Calculations on a surface Ir atom (bonded to 9 Ir, and to O of the adsorbate; 0.1 Å above the adsorbate-free surface's top heavy atom; one of 2 alike) beside the adsorbed product of the step MoO2Cl2 → MoO2Cl* + Cl* on bare Ir(111) slab (surface concentration Γ = 0.98 nm⁻²) with RPBE ΔSCF on r2SCAN+rVV10 geometries (remark: its lab check passed, but had no case like this; the product may have lower forms) yield a core-level Ir 4f7/2 binding energy (from the Fermi level, calibrated to one measured line) of 60.67 eV and a core-level Ir 4f7/2 binding-energy shift (relative to the substrate's own line) of -0.14 eV.